[r2SCAN meta-GGA] rhombohedral Cd2In3Sn3O12 (space group R3, no. 146): lattice mismatch strain with SrTiO3(111) for the best simple match that retains symmetry = 0.0 %
[r2SCAN meta-GGA] rhombohedral PdAlO2 (space group R-3m, no. 166): lattice mismatch strain with SrTiO3(111) for the best simple match that retains symmetry = 2.4 %